Calculated properties

r2SCAN meta-GGA run on 3C-SiC (F-43m) with Ti on 3.12% of the C sites (1.5×10²¹ cm⁻³), periodic array of neutral dopants, at the undoped r2SCAN lattice, site symmetry 3m (remark: not checked against measurements) finished: mean radius R_1 of the first coordination shell of Ti = 2.336 angstrom, min. NN distance of Ti = 2.254 angstrom, longest Ti nearest-neighbor bond length = 2.736 angstrom, Ti offset from the regular lattice position = 1.12 angstrom, mean bond distance between the atom to be replaced and its first neighbours in the perfect host crystal = 1.887 angstrom, average relative change in lattice parameter for an unconstrained cell = 0.652 %